Computed values

Q: What does RPBE ΔSCF on r²SCAN+rVV10 geometries give for a surface Ni atom (bonded to 6 Al and 4 Ni, and to O of the adsorbate; 0.2 Å below the adsorbate-free surface's top heavy atom; one of 2 alike) beside reacted O2 (split into 2 × O (on Al and Ni)) on clean NiAl(110) (surface concentration Γ = 1.08 nm⁻²) (remark: its lab check passed, but had no case like this; other products may be lower)?
A: The core-level Ni 2p3/2 binding energy (from the Fermi level, calibrated to one measured line) is 852.49 eV and the core-level Ni 2p3/2 binding-energy shift (relative to the substrate's own line) is -0.38 eV.